[r²SCAN] Ba2PaZrO6 in P4/mmm: DOS(E_F) (with SOC) = 0.42 per eV per atom
[r2SCAN shifted to the HSE06 gap] kyanite-type Al₂GeO₅ in P1̄: refractive index at 589 nm nearly normal to the ac plane = 1.74, refractive index at 589 nm for light polarized at 5° to a = 1.75, index of refraction at 589 nm for light polarized 6° from the c-axis = 1.76
[r²SCAN] Mn₂Co₄Zn₃ in P3̄m1: electronic DOS at the Fermi energy = 0.83 per eV per atom
[r²SCAN] Fe₂MnGa in I4/mmm: σ_abs/V for a small spherical nanoparticle in water at λ = 400–700 nm = 19 μm²/μm³, σ_abs/V for a small spherical nanoparticle in water at λ = 700–1350 nm = 5.5 μm²/μm³